{"compound": "lead impurity at the CSL Σ5 (210)[001] symmetric tilt boundary in fcc copper", "system": "substituting on the most compressed Cu site, one solute atom per 0.86 nm²", "method": "DFT-r2SCAN", "remark": "this method missed its lab check", "dopant or impurity segregation energy, bulk Cu substitutional site as zero (negative if trapped) [eV]": -0.01}